First-principles data

| crystal | case | method | remark | net growth per cycle of molybdenum at a deposition temperature of 100 °C [atoms/nm²] |
|---|---|---|---|---|
| three-reactant thermal ALD of molybdenum on the Mo(110) facet, with a Mo(CO)6 dose, then a NH3 dose, then a H2 dose | doses: 10 Pa for 2 s then 100 Pa for 10 s then 100 Pa for 10 s, with 5 s purges | a mean-field microkinetic model on rev-vdW-DF2 (worse than guessing on published processes) | this model missed its lab check; the model has no sink for the precursor's carbon, so any that stays limits growth; saturation is unsure, as dense layers rebuild the surface; no growth of Mo, with solid C favoured; that may be false, as this functional puts deposition too far uphill | 0.12 |